Calculations on a complex of Ga-site Mn and an interstitial Li atom in gallium nitride (charge +1, spin 2, about C1 symmetry, nucleus: Ga with 4 N at 1.93 to 1.96 Å, 3.01 Å from the atom with the most spin) with r²SCAN on HSE06 geometries (remark: the isotropic part lacks core polarization; in a test radical the isotropic part was over 25% off the all-electron value) yield an isotropic ⁶⁹Ga hyperfine coupling a of 16.7 MHz and an axial ⁶⁹Ga hyperfine coupling b (A∥ = a + 2b) of 1.09 MHz.